At the DD-RSH-CAM level, an argon interstitial defect in sphalerite zinc monoselenide shows a distance from the Ar atom to its nearest neighbour, Zn (charge +2) of 2.56 Å and a distance from the Ar atom to its nearest neighbour, Zn (charge 0) of 2.60 Å.